{"compound": "HfZrCN", "space_group": "P3m1", "method": "rVV10", "density of states within about 0.4 eV of the Fermi level [states/eV per atom]": 0.311}
{"compound": "L11 NiCu", "space_group": "R3̄m", "system": "Au_Cu, dopant: Au, 12.5%", "method": "PBEsol", "density of states within about 0.4 eV of the Fermi level [states/eV per atom]": 1.205}
{"compound": "Nb2WCN2", "space_group": "P3m1", "system": "Se substituting for C, 1 in 4", "method": "r2SCAN", "density of states within about 0.4 eV of the Fermi level [states/eV per atom]": 0.179}
{"compound": "TiNb₂MoSi₈", "space_group": "C222", "system": "neutral V_Si (next to 1 Mo, 3 Nb, 9 Si and 1 Ti), supercell of 24 atoms", "method": "PBE", "density of states within about 0.4 eV of the Fermi level [states/eV per atom]": 0.388}
{"compound": "Hf4TiN5", "space_group": "R-3m", "system": "neutral N vacancy (site 2 of 3), 30-atom cell", "method": "MS2", "density of states within about 0.4 eV of the Fermi level [states/eV per atom]": 0.352}
{"compound": "Li₂CdSiGe₂", "space_group": "R3m", "system": "neutral V_Si, supercell of 24 atoms", "method": "LDA", "density of states within about 0.4 eV of the Fermi level [states/eV per atom]": 0.226}
{"compound": "Ru₂Ni₃Si₁₀", "space_group": "Immm", "method": "SCAN", "density of states within about 0.4 eV of the Fermi level [states/eV per atom]": 0.270}
{"compound": "Ba₂ZrRuO₆", "space_group": "P4/mmm", "system": "Ca_Ba, 1-in-8 replacement", "method": "r²SCAN+rVV10", "density of states within about 0.4 eV of the Fermi level [states/eV per atom]": 0.206, "spin polarisation near the Fermi level [%]": -78.24, "net spin moment of the cell [μB]": 8.406, "largest spin moment on one atom [μB]": 1.169}
{"compound": "bct Sn", "space_group": "I4/mmm", "system": "(100) surface, 6.0 Å film", "method": "LDA (VWN)", "density of states within about 0.4 eV of the Fermi level [states/eV per atom]": 0.497}
{"compound": "HfZr₂Ti₂N₅", "space_group": "Immm", "method": "PBEsol", "density of states within about 0.4 eV of the Fermi level [states/eV per atom]": 0.393, "energy of mixing from HfZr4N5 and HfTi4N5 in the Immm structure [meV/atom]": 38.08}
{"compound": "rock-salt HfC", "space_group": "Fm-3m", "system": "neutral C vacancy, 32-atom cell", "method": "vdW-DF2", "density of states within about 0.4 eV of the Fermi level [states/eV per atom]": 0.184}
{"compound": "Lu₂LaIn₅Ga₄", "space_group": "Pmm2", "system": "neutral V_In (site 2 of 5), supercell of 24 atoms", "method": "PBEsol", "density of states within about 0.4 eV of the Fermi level [states/eV per atom]": 0.449}
{"compound": "WPdSi", "space_group": "Pnma", "method": "PBE", "density of states within about 0.4 eV of the Fermi level [states/eV per atom]": 0.522}
{"compound": "Al₂NP", "space_group": "R3̄m", "system": "C_N, 1-in-7 replacement", "method": "PBEsol", "remark": "doubtful", "density of states within about 0.4 eV of the Fermi level [states/eV per atom]": 0.178}
{"compound": "Pt₅HgP", "space_group": "P4/mmm", "system": "Au_Pt (12-fold site), 1-in-20 replacement", "method": "PBEsol", "density of states within about 0.4 eV of the Fermi level [states/eV per atom]": 0.418}
{"compound": "FeCu5PtNi", "space_group": "Amm2", "method": "PBEsol", "density of states within about 0.4 eV of the Fermi level [states/eV per atom]": 0.660, "spin polarisation near the Fermi level [%]": -48.83, "largest spin moment on one atom [μB]": 2.833, "energy of mixing from Fe6PtNi and Cu6PtNi in the P-6m2 structure [meV/atom]": 33.13}